Calculated properties

Mg7Se6Te [R3m] by MACE-MPA-0 (machine-learned potential) -> lowest zone-center optical phonon frequency (negative if imaginary) 25.29 cm-1
tetragonal Hf-Ta-In compound HfTaIn4 [No. 123], biaxial ε_∥ = +2%, (001) plane by MACE-MPA-0 (machine-learned potential) -> lowest zone-center optical phonon frequency (negative if imaginary) 52.36 cm-1
triclinic silver bismuth sulfide AgBi3S6 [No. 2] by DFT-PBEsol -> lowest zone-center optical phonon frequency (negative if imaginary) 30.04 cm-1
monoclinic Au-Cu-In compound Au4CuIn [No. 12] by PET-OMat-S (machine-learned potential) -> lowest zone-center optical phonon frequency (negative if imaginary) 46.02 cm-1